Simulation summary

* low quartz (silica): DFT (r2SCAN) density 2.63 g/cm³, energy above competing phases -390 meV/atom, cohesive energy 6.47 eV/atom; vs measured: density = 2.65 g/cm³ (β-quartz (low-temperature, trigonal), 298 K), cohesive energy = 1851 kJ/mol (quartz, 0 K)